DFT results

Ca$_{2}$LaSi$_{6}$ (P6/mmm, hexagonal) / DFT-HSE06 (remark: doubtful: it includes the strain energy of another functional's geometry) / enthalpy of formation -0.38 eV atom⁻¹
MgHg$_{4}$S$_{3}$Te$_{2}$ (R3m, rhombohedral) / r2SCAN+SOC (remark: doubtful: it includes the strain energy of another functional's geometry) / enthalpy of formation -0.37 eV atom⁻¹
BaPdSn (P6$_{3}$/mmc, hexagonal) / MACE-MPA-0 (machine-learned potential) / enthalpy of formation -0.66 eV atom⁻¹
Ni$_{9}$FeSn$_{2}$ (Immm, orthorhombic) / DFT-PBEsol / enthalpy of formation -0.13 eV atom⁻¹
Hf4Ta4SiGe3 (Amm2) / DFT (LDA) (remark: doubtful: it includes the strain energy of another functional's geometry) / enthalpy of formation -0.64 eV atom⁻¹
ZrMo$_{2}$N$_{3}$ (P4/mmm, tetragonal) / DFT-PBEsol / enthalpy of formation -0.78 eV atom⁻¹
Al$_{2}$Ge$_{2}$O$_{7}$ (C2/m, monoclinic) / DFT (LDA) / enthalpy of formation -2.51 eV atom⁻¹
TiPdNiAl (F$\bar{4}$3m, cubic) / DFT-PBEsol / enthalpy of formation -0.67 eV atom⁻¹
Ir$_{6}$Zn$_{3}$AlGa$_{2}$ (Immm, orthorhombic) / MS-B86bl / enthalpy of formation -0.41 eV atom⁻¹
CaMgPt$_{2}$Al (I$\bar{4}$m2, tetragonal) / DFT-r2SCAN / enthalpy of formation -0.97 eV atom⁻¹
Mg3Pd4Zn2 (P-3m1) / DFT-HSE06 (remark: doubtful: it includes the strain energy of another functional's geometry) / enthalpy of formation -0.72 eV atom⁻¹
LuCuO$_{2}$ (P6$_{3}$/mmc, hexagonal) / optB88-vdW / enthalpy of formation -2.60 eV atom⁻¹